Computed values

compound	system	method	remark	result
N-transfer step from adsorbed CH3N to the Mo(110) surface, CH3N* → CH3* + N*	-	harmonic transition-state theory on rev-vdW-DF2	this method missed its lab check on barriers	log10 k_fwd (s⁻¹) at 200 °C -2.5; log10 k_fwd (s⁻¹) at 300 °C 0.3; log10 k_fwd (s⁻¹) at 400 °C 2.2; 300 °C reverse rate constant per site at unit coverages, log10(k/s⁻¹) -4.5
reaction Ti(N(CH3)2)Cl* → TiCl* + N(CH3)2* on Al-terminated Al3Ti(110)	-	harmonic transition-state theory on r²SCAN+rVV10//rev-vdW-DF2	the same calculation in rev-vdW-DF2 missed its lab check on barriers; may include the slab's own magnetism; the program warned about an electronic state	log10 k_fwd (s⁻¹) at 200 °C 2.5; log10 k_fwd (s⁻¹) at 300 °C 4.2; log10 k_fwd (s⁻¹) at 400 °C 5.4
BHOC(CF3)(CHC(CF3)(O))* → hfac* + BH* on Cu(111)	hfac: hexafluoroacetylacetonate	harmonic transition-state theory on RPBE//rev-vdW-DF2	-	log10 k_fwd (s⁻¹) at 200 °C 9.7; log10 k_fwd (s⁻¹) at 300 °C 10.5; log10 k_fwd (s⁻¹) at 400 °C 11.0; 300 °C reverse rate constant per site at unit coverages, log10(k/s⁻¹) 10.3
H-transfer step from adsorbed Ru(CH2CHCH2)2 to the Ru(0001) surface, Ru(CH2CHCH2)2* → Ru(CH2CHCH2)(CH2CCH2)* + H*	-	harmonic transition-state theory on optB88-vdW//rev-vdW-DF2	the same calculation in rev-vdW-DF2 missed its lab check on barriers; the barrier may be far too high, as the path may not begin at the reactant's lowest pose	log10 k_fwd (s⁻¹) at 200 °C 7.4; log10 k_fwd (s⁻¹) at 300 °C 8.5; log10 k_fwd (s⁻¹) at 400 °C 9.2; 300 °C reverse rate constant per site at unit coverages, log10(k/s⁻¹) 4.7
bond scission in MoO2Cl2* yielding MoO2Cl* + Cl* on hexagonal MoSi2(10-11) terminated by Si atoms	-	harmonic transition-state theory on RPBE//rev-vdW-DF2	-	log10 k_fwd (s⁻¹) at 200 °C 9.5; log10 k_fwd (s⁻¹) at 300 °C 10.0; log10 k_fwd (s⁻¹) at 400 °C 10.3; 300 °C reverse rate constant per site at unit coverages, log10(k/s⁻¹) 6.1; log10 of the reaction probability per gas-surface collision at 300 °C 0.0
reaction of adsorbed Rh(CH2CHCH2)3 with adsorbed H to give adsorbed Rh(CH2CHCH2)2 and adsorbed CH3CHCH2 on Rh(111) pre-covered with 12.7 H atoms per nm²	periodic surface cell of 1.57 square nanometres	harmonic transition-state theory on optB88-vdW//rev-vdW-DF2	the same calculation in rev-vdW-DF2 missed its lab check on clean surfaces' barriers; the path may rise further; only an estimate, as no saddle converged; may be too fast, as any rise to the separated fragments isn't counted	log10(kf/s⁻¹) at 200 °C, per site at unit coverages 7.3; log10(kf/s⁻¹) at 300 °C, per site at unit coverages 8.2; log10(kf/s⁻¹) at 400 °C, per site at unit coverages 8.7
H-transfer step from adsorbed COH to the Ir(111) surface, COH* → CO* + H*	-	harmonic transition-state theory on RPBE//rev-vdW-DF2	-	log10 k_fwd (s⁻¹) at 200 °C 2.3; log10 k_fwd (s⁻¹) at 300 °C 4.2; log10 k_fwd (s⁻¹) at 400 °C 5.4; 300 °C reverse rate constant per site at unit coverages, log10(k/s⁻¹) -4.6
the reaction Mo(N(CH3)2)3(NH)* → Mo(HN(CH3)2)(N(CH3)2)2N* on Mo/N-terminated β-Mo2N(001)	-	harmonic transition-state theory on RPBE//rev-vdW-DF2	-	log10 k_fwd (s⁻¹) at 200 °C -0.3; log10 k_fwd (s⁻¹) at 300 °C 2.0; log10 k_fwd (s⁻¹) at 400 °C 3.6; log₁₀ of the backward rate constant kb (s⁻¹) at 300 °C 1.9